Formula  Symmetry  Case  Functional  Remark  Result  measured
CrV2WN4  P-6m2  -  MS2  doubtful: it includes the strain energy of another functional's geometry  formation energy -0.79 eV per atom  -
La2O3  #62  +1% biaxial strain in the (100) plane, other dimensions held  DFT (r2SCAN)  -  theoretical smallest direct gap 3.188 eV  La2O3 (C-form, Ia-3): optical gap = 5.6 eV (film, onset of strong absorption, UV absorption edge)